{"formula": "Ba2NbN3", "sg": "C2/c", "xc": "DFT (r2SCAN)", "field gradient Vzz (Nb) [×10²¹ V/m²]": -3.75, "field gradient's asymmetry (Nb)": 0.73, "quadrupole coupling size (Nb) [MHz]": 29.0, "highest NQR line (Nb) [MHz]": 4.62}
{"formula": "AuIK2", "sg": "P21/m, #11", "xc": "hybrid DFT (HSE06)", "computed least direct gap [eV]": 1.71, "computed band gap with spin-orbit coupling [eV]": 1.42, "computed least direct gap with spin-orbit coupling [eV]": 1.71}
{"formula": "C13H15N3O2", "sg": "P-1", "xc": "r2SCAN+rVV10", "nearest neighbours (H–N) [Å]": 1.01, "nearest neighbours (C–H) [Å]": 1.08, "nearest neighbours (C–O) [Å]": 1.23, "nearest neighbours (C–N) [Å]": 1.33, "nearest neighbours (C–C) [Å]": 1.38}
{"formula": "BiS6Sn3", "sg": "P21/m, #11", "xc": "r2SCAN+rVV10", "field gradient Vzz (Bi) [×10²¹ V/m²]": 14.1, "field gradient's asymmetry (Bi)": 0.27, "quadrupole coupling size (Bi) [MHz]": 144, "highest NQR line (Bi) [MHz]": 23.8}
{"formula": "Tl4Ca3F10", "sg": "I4/mmm", "xc": "DFT (r2SCAN)", "electron mass (in the ab plane) [m_e]": 0.50, "electron mass (along c) [m_e]": 5.7}
{"formula": "CaMnO8Se2", "sg": "I-4m2, #119", "xc": "r2SCAN+U", "quadrupole coupling size (Mn) [MHz]": 11.7, "highest NQR line (Mn) [MHz]": 3.52}
{"formula": "BiGe2Y2", "sg": "P4/mbm, #127", "xc": "DFT (r2SCAN)", "reflectance (450 nm) [%]": 47, "reflectance (550 nm) [%]": 56, "reflectance (633 nm) [%]": 51, "reflectance (650 nm) [%]": 51}
{"formula": "Al4RuSc5", "sg": "P4/mmm, #123", "xc": "DFT (r2SCAN)", "mean Bader basin volume (Sc) [Å³]": 11.9, "mean Bader basin volume (Ru) [Å³]": 25.3, "mean Bader basin volume (Al) [Å³]": 25.3}
{"formula": "Pr2Se5U", "sg": "Pnma, #62", "xc": "r2SCAN+rVV10", "bulk modulus [GPa]": 68}
{"formula": "CeCs3Pu2Te6", "sg": "C2/m, #12", "xc": "r2SCAN+rVV10", "computed least direct gap [eV]": 0.35, "computed band gap with spin-orbit coupling [eV]": 0.42}
{"formula": "LaMg2Pd4Zn", "sg": "R-3m, #166", "xc": "DFT (r2SCAN)", "permittivity at 633 nm (ε1)": -11, "permittivity at 633 nm (ε2)": 10}
{"formula": "SrZn2In2", "sg": "I4/mmm", "xc": "DFT (r2SCAN)", "interband ε2 (0.5 eV)": 27, "interband ε2 (0.75 eV)": 22, "interband ε2 (1 eV)": 12, "interband ε2 (1.25 eV)": 15, "interband ε2 (1.5 eV)": 21, "interband ε2 (2 eV)": 17}